When negative charge carriers (e⁻) in PbTe$_2$ (lead telluride) (Pa-3, #205) is calculated with r²SCAN+SOC (remark: The undoped crystal's own electrons and holes change the coefficient by 10 μV/K or more up to 10¹⁹ per cm³ at 300 K, up to 10²⁰ at 600 K and up to 10²¹ at 900 K, and the second set's often at heavier doping and lower temperature too. Those values, of which some even have their sign reversed, hang on the gap, and on giving electrons and holes the same relaxation time. r2SCAN can close a real gap. HSE06 gives these bands no gap), the peak τ-scaled power factor σS²/τ at room temperature is 20 ×10¹⁰ W/(m K² s), the peak τ-scaled power factor σS²/τ at 600 K is 33 ×10¹⁰ W/(m K² s) and the peak τ-scaled power factor σS²/τ at 900 K is 34 ×10¹⁰ W/(m K² s).